DFT results

When a boron substitutional on oxygen (B(O)) in bixbyite In2O3 is calculated with r2SCAN with HSE06 band edges, the highest stable charge state is 5 e and the lower limit of the stable charge states is 0.00 e.